* Ru monomer on Mg(0001): r2SCAN+rVV10 (remark: functionals disagree on its spin) distance to the nearest Mg atom (at the easiest hop's saddle) 2.55 Å, height above the clean surface's outermost atom (at the easiest hop's saddle) 1.63 Å, magnitude of its Hirshfeld spin moment (at the easiest hop's saddle) 1.98 μB